Computed values

Q: What does LAK on r²SCAN geometries give for an O atom (bonded to 3 Ga; 3.20 Å from the defect) at an O vacancy (charge +2; the missing O was bonded to 2 In, 1 Ga and 1 Zn; nearest metals In at 2.4 Å, In at 2.5 Å, Zn at 2.5 Å, Ga at 2.9 Å and Ga at 3.4 Å) in a-InGaZnO4 (cooling rate 3 K/ps) (remark: such values missed their lab check; a learned potential made the glass)?
A: The ¹⁷O quadrupolar coupling constant C_Q is 5.68 MHz.

Task: estimate the HSE06 on r²SCAN geometries result for an O atom (bonded to 2 In, 1 Ga and 1 Zn; 3.91 Å from the defect) at interstitial H (charge +1; as a hydroxyl; nearest metals In at 2.6 Å, In at 2.6 Å, In at 2.7 Å, Ga at 2.8 Å and Ga at 2.9 Å) in amorphous oxide with a metal composition of In:Ga:Zn = 3:1:2 (remark: such values missed their lab check; a learned potential made the glass).
Answer: ¹⁷O quadrupolar coupling constant C_Q 2.16 MHz

Q: What does LAK on r²SCAN geometries give for an O atom (bonded to 1 Ga and 2 Zn; 1.73 Å from the defect) at interstitial H (charge +1; as a hydroxyl; nearest metals Zn at 2.4 Å, Zn at 2.5 Å, Ga at 2.6 Å, In at 2.7 Å and In at 2.8 Å) in amorphous oxide with a metal composition of In:Ga:Zn = 4:2:3 (remark: such values missed their lab check; a learned potential made the glass)?
A: The ¹⁷O quadrupolar coupling constant C_Q is 4.56 MHz.

Task: estimate the r²SCAN result for an O atom (neighbours Zn at 1.86 Å (which has 4 O), In at 2.09 Å (5 O), In at 2.11 Å (6 O); 3.68 Å from the defect) at interstitial H (charge -1; as H on metal; nearest metals In at 1.8 Å, Ga at 2.4 Å, In at 2.6 Å, In at 3.2 Å and Zn at 3.4 Å) in amorphous oxide with a metal composition of In:Ga:Zn = 2:1:1 (remark: such values missed their lab check; a learned potential made the glass; usually not the lowest form at this charge; includes a lasting rearrangement of the glass).
Answer: ¹⁷O quadrupolar coupling constant C_Q 4.72 MHz and η (EFG) 0.56

Q: What does LAK on r²SCAN geometries give for an O atom (bonded to 2 In and 2 Zn; 3.58 Å from the defect) at interstitial H (charge -1; as a hydroxyl; nearest metals Zn at 2.6 Å, Zn at 2.6 Å, Ga at 2.6 Å, Ga at 2.6 Å and In at 2.9 Å) in amorphous oxide with a metal composition of In:Ga:Zn = 1:1:2 (remark: such values missed their lab check; a learned potential made the glass; metals trap two of the electrons, and in HSE06 such forms are almost never as stable as charge +1; includes a lasting rearrangement of the glass)?
A: The ¹⁷O quadrupolar coupling constant C_Q is 3.78 MHz.

Task: estimate the r²SCAN result for an O atom (bonded to 4 Zn; 3.04 Å from the defect) at an O vacancy (charge 0; the missing O was bonded to 1 In, 2 Ga and 1 Zn; nearest metals Ga at 1.6 Å, Ga at 1.7 Å, Zn at 1.8 Å, In at 2.8 Å and Ga at 3.2 Å) in amorphous oxide with a metal composition of In:Ga:Zn = 1:3:6 (remark: such values missed their lab check; a learned potential made the glass).
Answer: ¹⁷O quadrupolar coupling constant C_Q -1.26 MHz and η (EFG) 0.30

Task: estimate the HSE06 on r²SCAN geometries result for an O atom (bonded to 2 In and 1 Ga; 2.85 Å from the defect) at an O vacancy holding one H (charge +1; as H on metal; the missing O was bonded to 4 In; nearest metals In at 2.0 Å, In at 2.1 Å, In at 2.2 Å, In at 2.8 Å and In at 3.7 Å) in amorphous In-Ga-Zn oxide (In:Ga:Zn = 4:1:1) (remark: such values missed their lab check; a learned potential made the glass).
Answer: ¹⁷O quadrupolar coupling constant C_Q 2.79 MHz

Q: What does LAK on r²SCAN geometries give for an O atom (bonded to 3 In and 2 Zn at 2.00 to 2.45 Å) in amorphous In-Ga-Zn oxide (In:Ga:Zn = 3:2:1) (defect-free, quenched sample 2) (remark: such values missed their lab check; a learned potential made the glass)?
A: The ¹⁷O quadrupolar coupling constant C_Q is 0.98 MHz.

Task: estimate the HSE06 on r²SCAN geometries result for an O atom (neighbours Ga at 1.80 Å (which has 4 O), In at 2.16 Å (6 O), In at 2.18 Å (5 O); 2.98 Å from the defect) at an O vacancy (charge +2; the missing O was bonded to 2 In and 1 Ga; nearest metals In at 2.5 Å, In at 2.6 Å, Ga at 2.9 Å, Ga at 3.1 Å and In at 3.5 Å) in amorphous In-Ga oxide (In:Ga = 3:1) (remark: such values missed their lab check; a learned potential made the glass).
Answer: ¹⁷O quadrupolar coupling constant C_Q 5.06 MHz and η (EFG) 0.67

Task: estimate the LAK on r²SCAN geometries result for an O atom (bonded to 3 In and 1 Zn; 3.07 Å from the defect) at an O vacancy (charge +2; the missing O was bonded to 1 In and 3 Zn; nearest metals Zn at 1.8 Å, Zn at 2.7 Å, In at 3.1 Å, Zn at 3.5 Å and Ga at 3.6 Å) in amorphous In-Ga-Zn oxide (In:Ga:Zn = 2:1:2) (remark: such values missed their lab check; a learned potential made the glass; includes a lasting rearrangement of the glass).
Answer: ¹⁷O quadrupolar coupling constant C_Q 0.64 MHz

Q: What does HSE06 on r²SCAN geometries give for an O atom (bonded to 1 Ga and 2 Zn; 3.16 Å from the defect) at an O vacancy holding one H (charge -1; as H on metal; the missing O was bonded to 4 Zn; nearest metals Zn at 1.8 Å, Zn at 1.8 Å, Zn at 2.2 Å, Zn at 2.7 Å and Zn at 3.3 Å) in amorphous Ga-Zn-O with Ga:Zn = 1:5 (remark: such values missed their lab check; a learned potential made the glass; metals trap two of the electrons, and in HSE06 such forms are almost never as stable as charge +1)?
A: The ¹⁷O quadrupolar coupling constant C_Q is 5.20 MHz.

Q: What does LAK on r²SCAN geometries give for an O atom (bonded to 2 Ga at 1.77 to 1.78 Å) in amorphous oxide with a metal composition of In:Ga:Zn = 2:3:1 (defect-free, quenched sample 1) (remark: such values missed their lab check; a learned potential made the glass)?
A: The ¹⁷O quadrupolar coupling constant C_Q is -4.73 MHz.

Q: What does LAK on r²SCAN geometries give for an O atom (bonded to 1 In and 3 Zn; 3.58 Å from the defect) at an O vacancy holding one H (charge +1; as H on metal; the missing O was bonded to 2 In and 1 Ga; nearest metals Ga at 1.8 Å, In at 2.1 Å, In at 2.2 Å, Ga at 3.1 Å and Ga at 3.2 Å) in amorphous oxide with a metal composition of In:Ga:Zn = 1:3:2 (remark: such values missed their lab check; a learned potential made the glass)?
A: The ¹⁷O quadrupolar coupling constant C_Q is -3.40 MHz.

Task: estimate the LAK on r²SCAN geometries result for an O atom (bonded to 3 In and 1 Zn; 2.77 Å from the defect) at interstitial H (charge +1; as a hydroxyl; nearest metals Zn at 2.4 Å, Zn at 2.5 Å, Zn at 2.5 Å, Zn at 2.5 Å and In at 2.6 Å) in amorphous In-Zn oxide (In:Zn = 1:3) (remark: such values missed their lab check; a learned potential made the glass).
Answer: ¹⁷O quadrupolar coupling constant C_Q -2.17 MHz

Q: What does r²SCAN give for an O atom (bonded to 3 Ga; 2.99 Å from the defect) at an O vacancy holding one H (charge +1; as H on metal; the missing O was bonded to 1 In, 1 Ga and 1 Zn; nearest metals Ga at 1.8 Å, In at 2.1 Å, Zn at 2.5 Å, Ga at 2.8 Å and Zn at 3.4 Å) in amorphous In-Ga-Zn oxide (In:Ga:Zn = 1:2:1) (remark: such values missed their lab check; a learned potential made the glass)?
A: The ¹⁷O quadrupolar coupling constant C_Q is 4.24 MHz and the η (EFG) is 0.42.

Q: What does r²SCAN give for an O atom (bonded to 2 Ga and 1 Zn; 3.17 Å from the defect) at an O vacancy (charge 0; the missing O was bonded to 2 Ga and 2 Zn; nearest metals Ga at 1.4 Å, Ga at 1.6 Å, Zn at 2.1 Å, Zn at 2.6 Å and Ga at 3.4 Å) in amorphous Ga-Zn-O with Ga:Zn = 2:1 (remark: such values missed their lab check; a learned potential made the glass)?
A: The ¹⁷O quadrupolar coupling constant C_Q is 5.21 MHz and the η (EFG) is 0.24.